α-cristobalite SiO2(101) with 4.9 single silanols per nm², reaction O-Si(nPr)Cl2* + H → O-SiCl2* + C3H8 (ligand's removal by a hydrogen atom; following O-H* + Si(nPr)Cl3 → O-Si(nPr)Cl2* + HCl; the grafted Si is bonded to one O of the surface), 1.63 nm² cell
functional: RPBE//r2SCAN+rVV10
remark: not checked against measurements
reverse reaction barrier, largest minimum-to-saddle-point rise: 1.88 eV

hydroxylated α-Al2O3(0001), with 15.3 bridging OH per nm², then modified (OH replaced by Cl: 15.3 per nm²), recoil ejection of Al2Cl5 from the surface, kick along the outward normal to the group Al2Cl5 as a whole, which has 2 Al-Cl bonds to the surface and whose Al lies 1.71 Å below the highest atom, 1.37 nm² cell at 0 K, one trajectory after a recoil of 3.395 eV
functional: r2SCAN molecular dynamics
net potential-energy increase ΔE$_{p}$ after 764.02 fs: 1.36 eV

reaction Rh(MeCp)(chd)* → Rh(MeCp)* + chd* on Rh(111) precovered with 7.6 O per nm², 1.57 nm² cell, chd: 1,3-cyclohexadiene
functional: rev-vdW-DF2
remark: this method missed its lab check on clean surfaces' barriers; the layer has a lower arrangement that the search missed; the search may have missed a lower arrangement of the layer; any barrier to entering the layer is left out; DFT didn't follow the whole path
transition-state energy relative to the gas-phase reactant: -0.43 eV

c-Si, substitutional lithium atom, in the growth that favours it most, with chemical potentials relative to the elements of -0.42 eV for Li and 0 eV for Si
functional: r2SCAN with HSE06 band edges
remark: not checked against measurements
charge-state +2 formation energy (E$_{F}$ at the VB maximum): 3.28 eV

Ge (Fd$\bar{3}$m, No. 227), (111) facet, 29.5 Å slab, cut between atomic planes 2.46 Å apart, reconstructed in a cell of 4.02 × 6.96 Å, on one of the slab's two faces, for the outermost Ge atom
functional: r²SCAN
QTAIM atomic charge: 0.04 e
shortest Ge-Ge distance, lower of its 2 distinct values: 2.439 Å
shortest Ge-Ge distance, higher of its 2 distinct values: 2.44 Å

SiH$_{2}$I$_{2}$ adsorbate on the (110) face of fluorinated rutile TiO$_{2}$, 5.2 terminal F/nm² and 5.2 bridging F/nm², coverage 0.87 per nm², intact
functional: r2SCAN+rVV10
remark: the gap nearly closes, so it's sensitive to the cell and method; the surface is metastable, as it has a lower form; at best metastable, as a reacted form is lower in r2SCAN+rVV10
energy cost of deforming the surface to its adsorbed geometry: 0.01 eV
deformation energy of the adsorbate: 0.00 eV
interaction energy (E$_{int}$) of the distorted fragments, adsorbate and surface: -0.44 eV
nonlocal dispersion contribution to the adsorption energy: -0.33 eV
ΔE$_{ZPE}$ on adsorption: 0.01 eV
highest-frequency harmonic mode of the adsorbate: 2271 cm-1

hydroxylated monoclinic HfO2(-111), with 2.3 terminal OH, 2.3 bridging OH and 2.3 H2O per nm², one impact of a neutral 50 eV Ar atom, incident along the normal, on a line that passes 1.16 Å from H 0.2 Å above the top and 1.18 Å from O 0.3 Å below the top, slab at 0 K
functional: r2SCAN molecular dynamics
remark: the total energy wasn't well conserved; one trajectory, not a mean
max. recoil KE of any O slab atom: 9.52 eV
max. recoil KE of any Hf slab atom: 6.90 eV
max. recoil KE of any H slab atom: 1.33 eV

the reaction Ni(CH2CHCH2)(Cp)* → Ni(Cp)* + CH2CHCH2* on Si-terminated NiSi2(111) precovered with 7.8 Cl per nm², 1.15 nm² cell
functional: harmonic transition-state theory on optB88-vdW//rev-vdW-DF2
remark: the same calculation in rev-vdW-DF2 missed its lab check on clean surfaces' barriers; the surface itself rearranges; the layer rearranges into a higher form than its reference, and a lower one may exist; may be too fast, as any rise to the separated fragments isn't counted
base-10 logarithm of the forward reaction rate constant in s⁻¹ at 200 °C: -6.2
base-10 logarithm of the forward reaction rate constant in s⁻¹ at 300 °C: -3.0
base-10 logarithm of the forward reaction rate constant in s⁻¹ at 400 °C: -0.7
log10 of the reactive sticking coefficient at 300 °C, neglecting site blocking by the layer: -13.0

monoclinic Ga$_{2}$O$_{3}$, complex formed by aluminum at the gallium position and silicon at the gallium position, charge +1, at a 6-fold site of Ga and a 4-fold site of Ga, Cs symmetry, local vibrational mode: the 3rd highest of 4
functional: r²SCAN
KE(defect Si)/KE(mode): 0.33
kinetic energy distribution (KED) fraction for the more strongly contributing of 2 O atoms located 1.65 Å from the defect Si: 0.22
fractional contribution to the mode's kinetic energy from the smaller contributor of 2 oxygen atoms 1.65 Å from the defect's silicon: 0.19
fractional contribution to the kinetic energy of the mode from one oxygen atom located 1.66 Å from the defect silicon: 0.11

a-In–Ga–Zn–O with cation ratio In:Ga:Zn = 1:2:1, Ga atom (bonded to 4 O; 2.46 Å from the defect) at interstitial H (charge +1; as a hydroxyl; nearest metals Ga at 2.4 Å, Ga at 2.5 Å, In at 2.6 Å, Ga at 2.7 Å and In at 3.0 Å)
functional: r²SCAN
remark: such values missed their lab check; a learned potential made the glass
⁷¹Ga C_Q: 15.4 MHz
η$_{Q}$: 0.58

*CH$_{3}$NH$_{2}$ → *CH$_{2}$NH$_{2}$ + *H over Pt(111)
functional: r2SCAN+rVV10//rev-vdW-DF2
remark: not checked against measurements
reaction energy E$_{rxn}$, non-interacting separate adsorbates: -0.21 eV

O interstitial near the m-HfO$_{2}$(001)/a-SiO$_{2}$ interface, 0.1 Å into the monoclinic HfO2 from interface 1, bonded to 1 O at charge +2, bonded to 2 Si at charge -2
functional: HSE
remark: one site in one model; the defect moves or rebonds away from this site; its depth differs with its charge; this method missed its lab check
Fermi-contact term A$_{iso}$ for O-17, atom of highest spin density, q = +2: -40.4 MHz

V$_{2}$N (P$\bar{3}$1m, No. 162), silicon at the nitrogen position, the lowest of the inequivalent sites, rich limits set by the pure elements or spontaneous vacancies, ignoring other compounds
functional: optB86b-vdW on r2SCAN geometries
remark: not checked against measurements
Si impurity formation energy in the V-rich limit, referenced to bulk Si: 2.36 eV
Si impurity formation energy in the N-rich limit, referenced to bulk Si: 5.65 eV

4H-SiC(0001), with one OH on each top Si atom, ordered monolayer of the silanetriol C6H7F9O3Si (O-H* + R-Si(OH)3 → O-Si(OH)2R* + H2O, R = 1H,1H,2H,2H-perfluorohexyl), 3.49 molecules per nm², 2 per cell
functional: rev-vdW-DF2
remark: this kind of calculation missed its lab check; on the hexagonally stacked one of this polytype's two terraces; the silanes aren't cross-linked
film thickness from the topmost atom of the uncoated substrate to the topmost atom of the monolayer, ignoring hydrogen: 9.4 Å

H-covered Au(100) at a coverage of 17.8 H atoms/nm², starting from the clean surface, removal of one surface atom as Au(g), 1.34 nm² cell
functional: r2SCAN+rVV10
remark: not checked against measurements; a rebuilt layer, which a real surface needn't reach; an upper bound
energy required for removal at the least strongly held site found, any ligands being taken from the surface: 4.03 eV

reaction Ta(NH3)Cp(CO)* → Ta(NH3)(Cp)* + CO* on N-terminated ε-TaN(10-11)
functional: harmonic transition-state theory on rev-vdW-DF2
remark: this method missed its lab check on barriers
base-10 logarithm of the forward reaction rate constant in s⁻¹ at 200 °C: 4.1
base-10 logarithm of the forward reaction rate constant in s⁻¹ at 300 °C: 5.6
base-10 logarithm of the forward reaction rate constant in s⁻¹ at 400 °C: 6.6
common logarithm of the rate constant of the back reaction in s⁻¹ per site, at 300 °C and unit coverages: 12.5